First-principles data

initially clean Cu(100) with 1.0 Cl atoms added per nm², recoil ejection of Cu from the surface, out-of-plane outward kick to Cu, surface bonds 8 Cu-Cu and 1 Cu-Cl, 1.67 Å below the highest atom, 1.01 nm² cell, T 0 K | RPBE on r2SCAN geometries (remark: the same calculation in r2SCAN missed its lab check on differences between elements' cohesive energies) | rigid dissociation energy for loss of neutral Cu (no atoms relaxed): 3.23 eV